Simulation summary

Q: What does HSE06-D3(BJ)//r2SCAN+rVV10 give for (tert-butylimido)tris(dimethylamido)tantalum adsorbed on a full inhibitor layer of (dimethylamino)trimethylsilane (bound by SiMe3(NMe2) + H* → SiC3H9* + C2H7N; 0.7 per nm²) on methylated amorphous SiO2 (a model of SiOCH), with 2.8 Si-CH3 and 1.4 OH per nm² (1.45 nm² cell) (remark: not checked against measurements; one patch of a glass that a learned potential made; the slab may have a lower form)?
A: The adsorption energy of the intact molecule, negative when bound is -1.09 eV.

Q: What does HSE06 give for Fe-doped 2H-WSe2 monolayer (free-standing) with Fe replacing W and a neighbouring adsorbed H atom?
A: The stable defect charge q (EF = midgap) is 0.00 e, the most positive stable charge state is 1 e and the minimum stable charge state is -1 e.